DFT results

crystal  space group  theory  result
V3WSi2C2  P3m1  PET-OMat-S (machine-learned potential)  elastic constant C44 162.5 GPa; Poisson's ratio (Hill average) 0.261; longitudinal speed of sound in a polycrystal 7.056 km/s; transverse speed of sound in a polycrystal 4.011 km/s; elastic Debye temperature 583.5 K
WMo  Fd-3m, no. 227  RPA@r²SCAN  energy relative to the Cmmm structure 8.94 meV/atom